First-principles data

NdNiC2 (Amm2), double counting: fixed, bands: r2scan, kelvin: 600; r2SCAN+DMFT at 600 K with a fixed double counting (remark: 4f levels left out); magnetic ions' share of the states at the poorer edge of the gap by DMFT, taken as 0 if there is no gap or a wide band sets it 0.00 %